First-principles data

[Ru(C$_{2}$H$_{8}$N$_{2}$)(OH)(H$_{2}$O)$_{3}$]⁺ cation in water, octahedral, singlet, ligand bound by 2 amine N; ligand, in any protonation state: ethylenediamine by ωB97M-V/SMD//B3LYP-D4 with no outer waters => IAO-derived charge on the ruthenium atom 0.79 e, intrinsic atomic orbital charge on the ethylenediamine ligand 0.51 e, average H2O ligand charge (IAO) 0.13 e, partial charge on the hydroxide ligand from intrinsic atomic orbital analysis -0.69 e, charge of the most positive hydrogen atom in the intrinsic atomic orbital basis 0.429 e